* wurtzite GaN alloyed with Ca and Ti at 12.5% and 12.5% of the cation sites, respectively, unstressed, disorder represented by a single Ga<sub>36</sub>Ca<sub>6</sub>Ti<sub>6</sub>N<sub>48</sub> quasirandom cell: DFT-HSE06 (remark: the same calculation in r2SCAN+rVV10 missed its lab check) ordinary component of the high-frequency dielectric tensor, E ⊥ c 5.45, electronic contribution-only relative permittivity ε<sub>∞</sub>,33, 3 ∥ c 5.60
* wurtzite ZnO alloyed with Li and Ga at 4.17% and 4.17% of the cation sites, respectively, unstressed, disorder represented by a single Zn<sub>44</sub>Li<sub>2</sub>Ga<sub>2</sub>O<sub>48</sub> quasirandom cell: DFT (LDA) (remark: the same calculation in r2SCAN+rVV10 missed its lab check) ordinary component of the high-frequency dielectric tensor, E ⊥ c 4.86, electronic contribution-only relative permittivity ε<sub>∞</sub>,33, 3 ∥ c 4.92
* wurtzite-structure Ga<sub>0.75</sub>Sc<sub>0.25</sub>N with 16.7% of its cation sites occupied by Al, unstressed, disorder represented by a single Ga<sub>28</sub>Sc<sub>12</sub>Al<sub>8</sub>N<sub>48</sub> quasirandom cell: r2SCAN+rVV10 (remark: this method missed its lab check) ordinary component of the high-frequency dielectric tensor, E ⊥ c 5.46, electronic contribution-only relative permittivity ε<sub>∞</sub>,33, 3 ∥ c 5.62
* wurtzite GaN with B on 16.7% of the cation sites, (0001) film at -2% biaxial strain, one quasi-random Ga40B8N48 cell: DFT-PBEsol (remark: the same calculation in r2SCAN+rVV10 missed its lab check) ordinary component of the high-frequency dielectric tensor, E ⊥ c 5.63, electronic contribution-only relative permittivity ε<sub>∞</sub>,33, 3 ∥ c 6.12
* wurtzite Al0.75Sc0.25N with Hf on 4.17% of the cation sites and C on 4.17% of the anion sites, stress-free, one quasi-random Al34Sc12Hf2C2N46 cell: DFT-PBEsol (remark: the same calculation in r2SCAN+rVV10 missed its lab check) ordinary component of the high-frequency dielectric tensor, E ⊥ c 5.44, electronic contribution-only relative permittivity ε<sub>∞</sub>,33, 3 ∥ c 5.88
* Ge-doped wurtzite Al<sub>0.67</sub>Sc<sub>0.33</sub>N with Ge on 12.5% of cation sites and charge-compensating vacancies on 4.17% of cation sites, unstressed, disorder represented by a single Al<sub>24</sub>Sc<sub>16</sub>Ge<sub>6</sub>N<sub>48</sub> quasirandom cell: DFT-r2SCAN (remark: the same calculation in r2SCAN+rVV10 missed its lab check) ordinary component of the high-frequency dielectric tensor, E ⊥ c 5.11, electronic contribution-only relative permittivity ε<sub>∞</sub>,33, 3 ∥ c 5.32
* wurtzite-structure Zn<sub>0.67</sub>Mg<sub>0.33</sub>O with 8.33% of its cation sites occupied by Be, unstressed, disorder represented by a single Zn<sub>28</sub>Mg<sub>16</sub>Be<sub>4</sub>O<sub>48</sub> quasirandom cell: DFT-HSE06 (remark: the same calculation in r2SCAN+rVV10 missed its lab check) ordinary component of the high-frequency dielectric tensor, E ⊥ c 3.29, electronic contribution-only relative permittivity ε<sub>∞</sub>,33, 3 ∥ c 3.35
* wurtzite-structure Al<sub>0.67</sub>Sc<sub>0.33</sub>N with 8.33% of its cation sites occupied by Y, (0001) epitaxial film, +3% biaxial strain, alloy modeled by one Al<sub>28</sub>Sc<sub>16</sub>Y<sub>4</sub>N<sub>48</sub> SQS: DFT-r2SCAN (remark: the same calculation in r2SCAN+rVV10 missed its lab check) ordinary component of the high-frequency dielectric tensor, E ⊥ c 5.26, electronic contribution-only relative permittivity ε<sub>∞</sub>,33, 3 ∥ c 5.54